DFT results

| Crystal | Space group | Case | Method | Remark | Result |
|---|---|---|---|---|---|
| gallium(III) nitride (GaN) | - | indium-cadmium pair (In(Ga)–Cd(Ga)) | r2SCAN | - | complex binding energy (energy released on pairing) for Cd(Ga)⁺¹ + In(Ga)⁰ -> (Cd(Ga)–In(Ga))⁺¹ -0.02 eV; complex binding energy (energy released on pairing) for Cd(Ga)⁰ + In(Ga)⁰ -> (Cd(Ga)–In(Ga))⁰ -0.03 eV; complex binding energy (energy released on pairing) for Cd(Ga)⁻¹ + In(Ga)⁰ -> (Cd(Ga)–In(Ga))⁻¹ -0.06 eV |
| anatase titania | - | magnesium-fluorine pair (Mg(Ti)–F(O)) | HSE06 | - | complex binding energy (energy released on pairing) for F(O)⁺¹ + Mg(Ti)⁻² -> (F(O)–Mg(Ti))⁻¹ 0.51 eV |
| ferroelectric orthorhombic hafnium dioxide | - | zirconium-tantalum pair (Zr(Hf)–Ta(Hf)) | r2SCAN | some electrons of Ta_Hf–Zr_Hf(-5) may be the host's own; Ta_Hf–Zr_Hf(-5) may not be converged; some electrons of Ta_Hf(-4) may be the host's own | complex binding energy (energy released on pairing) for Ta(Hf)⁻⁴ + Zr(Hf)⁻¹ -> (Ta(Hf)–Zr(Hf))⁻⁵ 0.24 eV |
| β-Si3N4 | P63/m | Al on Si's site next to interstitial O | r2SCAN | - | complex binding energy (energy released on pairing) for Al(Si)⁰ + O(i)⁰ -> (Al(Si)–O(i))⁰ 0.48 eV; complex binding energy (energy released on pairing) for Al(Si)⁻¹ + O(i)⁰ -> (Al(Si)–O(i))⁻¹ 0.40 eV |
| IGZO (InGaZnO4) | P2/m, monoclinic | vacancy-silicon pair (v(Zn)–Si(Ga)), atomically ordered alloy | HSE06 | the host may rearrange around v_Zn(0) | complex binding energy (energy released on pairing) for neutral pair from neutral constituents 2.48 eV |
| zinc telluride (ZnTe) | - | hydrogen-nitrogen pair (H(i)–N(Te)) | HSE06 | - | complex binding energy (energy released on pairing) for N(Te)⁻¹ + H(i)⁺¹ -> (N(Te)–H(i))⁰ 2.30 eV |
| 4H-SiC | P63mc | Al on Si's site next to P on C's site | HSE06 | - | complex binding energy (energy released on pairing) for Al(Si)⁻¹ + P(C)⁺¹ -> (Al(Si)–P(C))⁰ 0.49 eV |
| MgO | Fm-3m | N on O's site next to Ti on Mg's site | HSE06 | N_O(+4) may not be converged | complex binding energy (energy released on pairing) for E_F at the VBM -1.55 eV |